DFT results

Task: estimate the r2SCAN result for the CsCl-type RuAl(110) / C11b MoSi2(110) junction (listed from the bottom up, matched at 11:8 surface cells, strained by up to 2.1%, each crystal's close-packed rows turned from the last one's by 13°) (remark: this method missed its lab check; an idealized interface; it has moments that may be an artifact).
Answer: work of adhesion per unit area for MoSi2 atop RuAl 3.69 J/m2

Q: What does LDA give for Ca3Sn2O7 (space group Cmc2_1) (remark: not checked against measurements)?
A: The ε(0) (at 0 K) is 14.0.

Q: What does r²SCAN+rVV10 give for Hf adatom on free-standing 1H-MoS2 monolayer with a Mo monovacancy (relaxed adsorption geometry)?
A: The electrons lost by Hf according to Bader charge analysis is 1.99 e, the Hirshfeld magnetic moment of Hf is 0.00 Bohr magnetons, the total spin moment of the cell is 0 Bohr magnetons, the shortest Hf–S interatomic distance is 2.49 Å and the shortest Hf–Mo interatomic distance is 3.22 Å.

Q: What does r²SCAN+rVV10 give for tetragonal (P42/nmc) Hf0.5Zr0.5O2 with S on 3.12% of the anion sites (stress-free, one quasi-random Hf16Zr16O62S2 cell) (remark: the tetragonal cell is distorted, and is tetragonal only on average)?
A: The effective coordination number around S is 3.9 and the mean bond length at S sites is 2.546 Å.

Q: What does rev-vdW-DF2 give for the band of the O-H stretch of OH bonded to two Hf (4 modes per cell) at the reacting site before the step O-H* + HfCl4 → O-HfCl3* + HCl on hydroxylated monoclinic HfO2(001), with 7.6 bridging OH per nm² (1.1 nm² cell)?
A: The average length of the stretching bonds is 0.971 Å.

Q: What does r²SCAN on r²SCAN+rVV10 geometries give for a surface W atom (bonded to 10 W, and to N of the adsorbate; 0.1 Å above the adsorbate-free surface's top heavy atom) beside intact adsorbed SiMe3(NHSiMe3) on bare (110)-oriented tungsten surface (adsorbed at a surface density of 0.88 × 10¹⁴ per cm²) (remark: at best metastable, as a reacted form is lower)?
A: The Bader atomic charge q(W) in the electronic ground state is 0.14 e and the QTAIM charge of W in the presence of the core hole, including the hole's charge is -0.44 e.

Task: estimate the r²SCAN on HSE06 geometries result for O-site P in IGZO (InGaZnO4) (space group P2/m) (Ga and Zn ordered in rows, charge +2, spin 1/2, on the O site with 2 Ga and 2 Zn at a mean 2.03 Å, about C1 symmetry, nucleus: O with 1 P at 1.61 Å and 1 In at 2.20 Å, 1.61 Å from the atom with the most spin) (remark: this charge is never the stable one; the sign means little, as η is near 1).
Answer: ¹⁷O quadrupole coupling constant -6.25 MHz

Q: What does LAK give for Y3Os (space group Pnma) (structure optimized with r2SCAN, axes chosen so that b > a > c)?
A: The Sharvin conductance per unit area through the (111) plane is 0.230 ×10¹⁵ S/m².

Task: estimate the PBEsol result for P-doped Σ7 (321)[-111] symmetric tilt grain boundary in fcc Ir (Γ = 1/0.83 atoms/nm²) (remark: only its sign in r2SCAN was checked against measurements).
Answer: Δ(2γ_int) per solute atom in the Rice-Wang model, solute in the as-cleaved position (negative = embrittling) -0.65 eV

Task: estimate the HSE06 on r²SCAN geometries result for an O atom (bonded to 1 Ga and 2 Zn; 3.68 Å from the defect) at interstitial H (charge -1; as a hydroxyl; nearest metals Zn at 2.4 Å, Zn at 2.4 Å, Zn at 2.6 Å, Ga at 2.7 Å and Ga at 2.8 Å) in amorphous 1:3:6 indium-gallium-zinc oxide (remark: such values missed their lab check; a learned potential made the glass; metals trap two of the electrons, and in HSE06 such forms are almost never as stable as charge +1; includes a lasting rearrangement of the glass).
Answer: ¹⁷O NMR quadrupolar coupling parameter C_Q 5.81 MHz

Task: estimate the r²SCAN ΔSCF on r²SCAN+rVV10 geometries result for an O atom (bonded to O and 2 Mg of the surface) of adsorbed atomic O on bare MgO(100) surface (adsorbed at a surface density of 0.71 × 10¹⁴ per cm²) (remark: less sure, as electrons probably drifted into a level that the hole pulls down).
Answer: O 1s XPS binding energy referred to the vacuum level of the surface before adsorption and calibrated to a single measured peak 535.54 eV, O 1s relative binding energy (substrate line set to zero) 1.67 eV and O 1s final-state shift vs. the substrate line -0.02 eV

Q: What does scalar-relativistic r²SCAN give for the Y + Hg system (two neutral atoms in free space) (lowest state found, E_int/V_nn, with V_nn the nuclear repulsion energy) (remark: not checked against measurements)?
A: The screening function at an interatomic distance of 0.8 Å is 0.0124, the screening function at an interatomic distance of 0.9 Å is 0.00853, the screening function at an interatomic distance of 1 Å is 0.00592, the screening function at an interatomic distance of 1.1 Å is 0.00418, the screening function at an interatomic distance of 1.2 Å is 0.00299 and the screening function at an interatomic distance of 1.3 Å is 0.00216.